First-principles data

Calculations on a surface O atom (bonded to H and Si, and to Ga of the adsorbate; donating an H bond to O; 0.1 Å below the adsorbate-free surface's top heavy atom) beside the adsorbed product of the step O-GaEt2* → O-GaHEt* + CH2=CH2 (earlier: GaEt3 binds at O-H and loses Et as C2H6) on α-cristobalite SiO2(101) with 4.9 single silanols per nm² (coverage 0.61 per nm²) with r2SCAN+rVV10 (remark: the product may have lower forms) yield a bond length d(O-H) of 0.97 Å, a bond length d(O-Si) of 1.67 Å, an O–Ga(ads) bond length of 2.19 Å and a H···O distance of the donated hydrogen bond of 2.29 Å.
Calculations on the gas-phase formation of HfCl4 and HF from HfCl3F and HCl by protonolysis with transition-state theory with Eckart tunneling on ωB97M-V//ωB97X-D3(BJ) (remark: this method missed its lab check on rates) yield a decadic logarithm of the reaction rate constant in cm³ per molecule per second at 100 °C in the high-pressure limit of -16.9, a decadic logarithm of the reaction rate constant in cm³ per molecule per second at 200 °C in the high-pressure limit of -16.1, a decadic logarithm of the reaction rate constant in cm³ per molecule per second at 300 °C in the high-pressure limit of -15.6 and a decadic logarithm of the reaction rate constant in cm³ per molecule per second at 400 °C in the high-pressure limit of -15.2.
With rev-vdW-DF2, we obtain for the band of the rock of CH3 bonded to Si (the 3rd highest in wavenumber of 3 such; one mode per cell) at the reacting site after the step O-H* + SiMe3(NMe2) → O-SiMe3* + HNMe2 on Si0.5Ge0.5(100) with OH bonded to each dimer's Si and H bonded to its Ge, alternating from side to side along the dimer row (supercell cross-section 1.2 nm²) (remark: not checked against measurements; one random arrangement of the alloy; the product may have lower forms) an out-of-plane IR intensity per cell of 0.0 km/mol.
Calculations on the C-Cl pair (C_Si–Cl_i) in c-silicon (spin magnetic moments of 1 and 0 μB in charge states 0 and -1, respectively, metastable in charge state -1) with HISS + one-dimensional multiphonon theory with HSE06 coupling (remark: one charge would lose its carrier to a band; such values missed their lab check badly, and real capture can be far faster) yield a σn(T = 300 K) for direct multiphonon capture of an electron at a defect of charge 0 of 2.3e-16 cm².
With HISS, we obtain for a S dopant on an O site in α-quartz germanium dioxide (spin magnetic moments of 0 and 1 μB in charge states +2 and +1, respectively, metastable in charge state +2) (remark: the same atoms are lower as another defect) a mass-weighted atomic displacement between the relaxed +2 and +1 charge states of 9.99 amu^½ Å and a largest single-atom relaxation between charge states +2 and +1 of 1.16 Å.
Calculations on the reaction Al(C2H5)3* → Al(C2H5)2* + C2H5* on Al/Ni-terminated NiAl(110) precovered with 2.4 dmap per nm² (1.64 nm² cell, dmap: 1-dimethylamino-2-propoxide) with RPBE//rev-vdW-DF2 (remark: the layer has a lower arrangement that the search missed; the saddle has no imaginary mode on a rigid slab; any barrier to entering the layer is left out) yield a saddle-point energy with respect to the gaseous reactant of 1.81 eV.
Calculations on an extra Ir atom in amorphous MgSiO3 (charge +3, mean over cells' lowest sites) with r2SCAN meta-GGA (remark: this method missed its lab check; a learned potential made the glass) yield a shortest Ir–X distance (X = any atom) of 2.00 Å.
With r2SCAN meta-GGA, we obtain for Ir_i in amorphous TiSi2O6 (q = 0, mean over supercells) (remark: a learned potential made the glass) a Bader charge of Ir at the highest-energy point of the migration path of 0.35 e, a total magnetic moment at the transition state of migration of 1 μB, a distance between Ir and the closest neighboring atom in the activated state of migration of 2.14 Å and an elastic strain energy of the glass network at the migration transition state of 1.29 eV.
With r2SCAN meta-GGA, we obtain for interstitial H (charge -1) in amorphous In-Ga-Zn-O (In:Ga:Zn = 3:2:1) (remark: not checked against measurements; a learned potential made the glass; with the core hole its sign may differ; some sites aren't minima in HSE06; some sites include a lasting rearrangement of the glass; most sites probably have a lower form) a 1σ scatter in the initial-state O 1s XPS binding-energy shift among 32 sites, each averaged over the O within 4 Å of the defect, relative to the same atoms without it of 0.07 eV.
Calculations on Ga on Zr's site next to Ta on Zr's site in monoclinic ZrO2 (space group P21/c) (charge +1, spin 1/2, about C1 symmetry, nucleus: O with 1 Ga at 2.15 Å and 2 Zr at 2.27 to 2.30 Å, with the most spin) with r2SCAN on HSE06 geometries (remark: a lower, rearranged state exists) yield a ¹⁷O quadrupolar coupling constant CQ of -12.8 MHz and a local spin population from Voronoi analysis of 0.803 electrons.
Calculations on yttrium oxide (Y2O3) (space group Ia-3) (bixbyite structure) with r2SCAN meta-GGA yield a unit-cell parameter a of 10.613 Å. In the lab, it shows a = 10.603 Å (cubic).
With r2SCAN meta-GGA, we obtain for a Ga atom (bonded to 5 O; 3.81 Å from the defect) at an O vacancy holding one H (charge +1; as H on metal; the missing O was bonded to 1 In and 2 Ga; nearest metals Ga at 1.8 Å, In at 2.2 Å, Ga at 2.5 Å, Ga at 3.4 Å and Ga at 3.8 Å) in amorphous In-Ga-Zn-O (In:Ga:Zn = 2:3:1) (remark: not checked against measurements; a learned potential made the glass; without the cell's charged background, about 0.2 eV higher per unit of positive charge; with the core hole its sign may differ) a Ga 1s BE shift (initial state only) vs. mean Ga BE of the defect-free film of 0.38 eV and a defect-induced initial-state shift in the Ga 1s binding energy of the same atom of -0.12 eV.